Formula; Space group; System; Theory; Remark; Energy of defect formation with the Fermi level at the gap centre [eV]
Ti4Ba2O9F2; C2/m, monoclinic; chlorine incorporated on the oxygen sublattice, 2a site at x = 0, y = 0, z = 0, growth conditions giving the lowest defect formation energy; r2SCAN with HSE06 band edges; further charges may be stable; 0.63
Cd4OS3; Pmn2_1, orthorhombic; fluorine incorporated on the oxygen sublattice, in the growth regime where the defect forms most readily; r2SCAN with HSE06 band edges; -; -0.37
Cd3(AsO4)2; P21/c; Mo on As's site, site 4e at 0.39 0.09 0.19, in the growth that favours it most; r2SCAN with HSE06 band edges; further charges may be stable; -0.71
Sr2ZnO3; Pnma; Cl on O's site, site 4c at 0.02 0.25 0.4, in the growth that favours it most; r2SCAN with HSE06 band edges; -; 0.92
C-type scandium(III) oxide; -; scandium interstitial, in the growth regime where the defect forms most readily; r2SCAN with HSE06 band edges; -; -0.75
β-WLa2O6; -; niobium incorporated on the tungsten sublattice, 4a site at x = 0.05, y = 0.73, z = 0.82, growth conditions giving the lowest defect formation energy; r2SCAN with HSE06 band edges; -; 0.21
InNbO4; C2/m; O vacancy, site 4i at 0.13 0 0.99, in the growth that favours it most; r2SCAN with HSE06 band edges; -; 0.54
Sr2GaTaO6; I4/m; Ti on Ta's site, in the growth that favours it most; r2SCAN with HSE06 band edges; -; -0.58
In3AlO6; R-3; Si on Al's site, site 3a at 0 0 0, in the growth that favours it most; r2SCAN with HSE06 band edges; further charges may be stable; -0.72
columbite magnesium metaniobate; -; magnesium-on-niobium antisite defect, in the growth regime where the defect forms most readily; r2SCAN with HSE06 band edges; further charges may be stable; 2.59
lutetium orthoniobate (LuNbO4); P2/c, monoclinic; cobalt incorporated on the niobium sublattice, in the growth regime where the defect forms most readily; r2SCAN with HSE06 band edges; further charges may be stable; 1.62
lithium barium rhenium nitride (LiBa2ReN4); P2_1/m, monoclinic; nitrogen vacancy, lattice site 2e (0.37, 0.25, 0.03), growth environment where the defect forms most readily; r2SCAN with HSE06 band edges; further charges may be stable; -0.69
SrHg2O2Cl2; P21/c; Hg on Sr's site, in equilibrium with the phases into which the crystal would decompose; r2SCAN with HSE06 band edges; -; 1.02
LuGG garnet; -; manganese incorporated on the gallium sublattice, position 24d, fractional coordinates 0.38, 0, 0.25, growth limit with the lowest E_form for this defect; r2SCAN with HSE06 band edges; -; 1.03
barium indium gallium oxide (Ba2InGaO5); Imma, orthorhombic; hydrogen interstitial, in the growth regime where the defect forms most readily; r2SCAN with HSE06 band edges; -; 0.42
bixbyite indium sesquioxide; -; hydrogen incorporated on the oxygen sublattice, in the growth regime where the defect forms most readily; r2SCAN with HSE06 band edges; further charges may be stable; -0.13
barium titanium oxide (BaTiO3); Amm2, orthorhombic; terbium incorporated on the barium sublattice, in the growth regime where the defect forms most readily; r2SCAN with HSE06 band edges; "further charges may be stable; By its imaginary polar vibration the perfect crystal would distort at 0 K, and these numbers are for the undistorted form"; -1.05
magnesium diselenite (MgSe2O5); Pbcn, orthorhombic; vanadium incorporated on the magnesium sublattice, in the growth regime where the defect forms most readily; r2SCAN with HSE06 band edges; -; 1.38
BaMg3C4O12; R32, rhombohedral; neodymium incorporated on the barium sublattice, in the growth regime where the defect forms most readily; r2SCAN with HSE06 band edges; further charges may be stable; 0.21
zinc indium aluminum oxide (ZnInAlO4); Cmcm, orthorhombic; indium-on-aluminum antisite defect, in the growth regime where the defect forms most readily; r2SCAN with HSE06 band edges; -; 0.67
BaPdP2O8; C2/m, monoclinic; barium interstitial, equilibrated with the crystal's decomposition phases; r2SCAN with HSE06 band edges; further charges may be stable; 3.17
ferroelectric orthorhombic hafnium dioxide; -; fluorine incorporated on the oxygen sublattice, 4a site at x = 0.13, y = 0.43, z = 0.36, growth conditions giving the lowest defect formation energy; r2SCAN with HSE06 band edges; -; -1.22
barium platinum zirconium oxide (Ba2PtZrO6); Fm-3m, cubic; barium-on-platinum antisite defect, in the growth regime where the defect forms most readily; r2SCAN with HSE06 band edges; further charges may be stable; 4.47
HfTiO4; P-1; Al on Hf's site, in the growth that favours it most; r2SCAN with HSE06 band edges; -; 0.99